Simulation summary

| formula | symmetry | system | functional | remark | result |
|---|---|---|---|---|---|
| reaction Sc(Me-amd)2* → Sc(Me-amd)* + Me-amd* on Sc/Si-terminated ScSi(010) (axes c < a < b) | - | Me-amd: N,N'-dimethylacetamidinate | optB88-vdW//rev-vdW-DF2 | this method puts whole depositions too far uphill | reaction energy for separately adsorbed reactants and products 1.29 eV |
| Al-to-Ta transfer of CH3CH(CH2)CH3 on Al-terminated Al3Ta(110) (Al(CH3CH(CH2)CH3)3Br* + TaBr4* → Al(CH3CH(CH2)CH3)2Br* + Ta(CH3CH(CH2)CH3)Br4*) | - | - | RPBE//rev-vdW-DF2 | this method puts whole depositions too far uphill | reaction energy for separately adsorbed reactants and products 0.90 eV |
| TiSi2 | Fddd | interstitial P, most stable site, P takes a site of Si and pushes that atom out, P next to 5 Ti and 9 Si, host Si displaced off the lattice sites | DFT-r2SCAN | - | P Bader charge -1.16 e; P Bader volume 17.6 Å^3 |
| N_O near the a-HfO2/a-InGaZn4O7 interface | - | 4.0 Å into the amorphous InGaZn4O7 from interface 2, at a site bonded to 1 Ga + 2 Zn | DFT-r2SCAN | one site in one model; a metastable level in HSE06; the glass itself may hold the carrier; includes a wider rearrangement of the stack; not converged with the cell's size; the same calculation in HSE06 missed its lab check | (+4/+3) charge transition level above the a-InGaZn4O7 VBM 0.67 eV |
| H interstitial near the SiO2/GaN(1-100) interface | - | 2.1 Å into the amorphous SiO2 from interface 1, bonded to 1 O at charge +1, bonded to 1 Ga at charge -1 | TASK | one site in one model; the H stays a proton, with its electrons on the stack's own atoms; its depth differs with its charge; the same calculation in HSE06 missed its lab check | effective electron correlation energy, U_eff, of the defect in charge state 0 -0.28 eV |
| C | Fd-3m | Si on C's site at the Lomer edge dislocation, Burgers vector 1/2⟨110⟩, line along ⟨110⟩, glide plane (001), core structure: 5/7 ring, one defect per 10.1 Å of line | HSE06 on r²SCAN geometries | the same calculation in r2SCAN missed its lab check in Si; the crystal between the cell's cores is strongly sheared | E_b to the dislocation (q = 0, E_b > 0 attractive) 4.52 eV |
| reaction HCOOH* → HCO* + OH* on Ru(0001) precovered with 3.1 Me-amd per nm² | - | 1.59 nm² cell, Me-amd: N,N'-dimethylacetamidinate | r²SCAN+rVV10//rev-vdW-DF2 | the same calculation in rev-vdW-DF2 missed its lab check on clean surfaces' barriers | activation energy from the adsorbed reactant 0.28 eV |
| a-Ga-Zn-O (cation ratio Ga:Zn = 2:1) | - | O atom (bonded to 2 Ga and 1 Zn; 3.58 Å from the defect) at an O vacancy (charge 0; the missing O was bonded to 3 Ga; nearest metals Ga at 1.5 Å, Ga at 1.9 Å, Ga at 2.2 Å, Ga at 3.1 Å and Zn at 3.4 Å) | HSE06 on r²SCAN geometries | such values missed their lab check; a learned potential made the glass; includes a lasting rearrangement of the glass | ¹⁷O quadrupole coupling constant (C_Q) 5.56 MHz |
| non-crystalline In2O3 | - | In atom (bonded to 6 O; 2.85 Å from the defect) at interstitial H (charge -1; as a hydroxyl; nearest metals In at 2.5 Å, In at 2.7 Å, In at 2.8 Å, In at 2.9 Å and In at 2.9 Å) | DFT-r2SCAN | not checked against measurements; a learned potential made the glass; it may ionize in a larger cell; metals trap two of the electrons, and in HSE06 such forms are almost never as stable as charge +1; includes a lasting rearrangement of the glass; without the cell's charged background, about 0.2 eV higher per unit of positive charge; with the core hole its sign may differ | initial-state In 1s core-level shift (CLS) from the mean In binding energy in the defect-free film 0.06 eV; initial-state In 1s core-level binding energy shift relative to the same atom in the defect-free structure -0.01 eV |
| formation of Si(OH)(OCH3)(OSiH3)2 and H2O from Si(OH)(CH3)(OSiH3)2 and H2O2 in aqueous solution | - | undissociated molecules at 1 mol/L in pure water, no explicit solvent | ωB97M-V/C-PCM//B3LYP-D4 | checked against only a few measurements | ΔG_rxn at 25 °C -323.8 kJ/mol |
| surface reaction N(CH3)2_ad → CH3NCH2_ad + H_ad on Si-terminated NbSi2(10-12) in the presence of 5.9 coadsorbed N per nm² | - | 1.53 nm² cell | rev-vdW-DF2 | the layer has a lower arrangement that the search missed; the surface itself rearranges; the barrier may be too low, as DFT didn't follow the whole path | carbon-hydrogen distance in the activated complex (bond being broken) 1.76 angstrom; absolute value of the transition-state imaginary frequency, frozen slab 247 1/cm; q_Bader(ads) at the TS -0.81 e; ZPE difference between transition state and initial state -0.17 eV |
| BP (space group F-43m) doped with 6.7×10²⁰ cm⁻³ Be occupying 1.56% of the B sublattice | - | periodic array of neutral dopants, at the undoped r2SCAN lattice, no spin-orbit coupling | LAK on r²SCAN geometries | not checked against measurements | v_doped/v_undoped (band velocity at the Fermi surface, supercell folding corrected) 0.96; spectral weight retained by the unfolded band at E_F 88 %; Be-projected weight of the band at E_F 2.8 %; projected weight of the undoped band on the atom to be replaced, at the Fermi surface 0.7 % |
| hydroxylated monoclinic HfO2(-111), with 2.3 terminal OH and 2.3 bridging OH per nm² | - | surface O atom (bonded to 2 Hf, and to Al of the adsorbate; 0.7 Å below the adsorbate-free surface's top heavy atom) beside the adsorbed product of the step O-AlMe(OiPr)* + H2O → O-Al(OH)(OiPr)* + CH4 (earlier: AlMe2(OiPr) monomer binds at O-H and loses Me as CH4), coverage 0.76 per nm² | HSE06 ΔSCF on r²SCAN+rVV10 geometries | its lab check passed, but had no case like this; the product may have lower forms | E_B(O 1s) (adsorbate-free surface E_vac = 0, calibrated to one experimental line) 535.25 eV; binding energy offset of the oxygen 1s photoemission peak from the substrate's own peak 0.06 eV |
| polar orthorhombic (Pca21) HfO2 with Gd on 6.25% of the cation sites and compensating vacancies on 1.56% of the O sites | - | clamped to the polar phase's (001) plane at 0% biaxial strain, in its own lowest orientation, one quasi-random Hf30Gd2O63 cell | r²SCAN+rVV10 | - | mean Bader net atomic charge on gadolinium 2.20 e; mean Bader net atomic charge on hafnium 2.73 e; mean Bader net atomic charge on oxygen -1.37 e |
| hydroxylated α-Al2O3(0001) surface with 15.3 bridging OH groups per nm² | - | Mo atom (in a molecule with no bond to the surface; bonded to 4 N) of intact adsorbed Mo(NtBu)2(NMe2)2, coverage 0.73 per nm² | PBEsol ΔSCF on r²SCAN+rVV10 geometries | its lab check passed, but had no case like this; its calibration, in a metal, may not carry over; less sure for a transition metal in a compound | E_B(Mo 3d5/2) (adsorbate-free surface E_vac = 0, calibrated to one experimental line) 234.21 eV |
| indium dangling bond with two As neighbours and one O neighbour plus an added H atom, near an Al2O3/InAs(001) (In-terminated) interface | - | 0.5 Å into the InAs from interface 2, the lower cation-terminated (001) face of InAs against Al2O3 | HISS | one site in one model; a nearby site is lower; a lower state of another sort isn't counted; a lower structure may be missing; not checked against measurements | H binding energy E_b (free-atom reference, E_F at the InAs VBM, positive = bound) 1.41 eV; H binding energy E_b (free-atom reference, positive if bound, E_F at InAs midgap) 1.69 eV; energy cost of removing the bound H as a free atom with E_F at the conduction band edge of InAs 1.96 eV |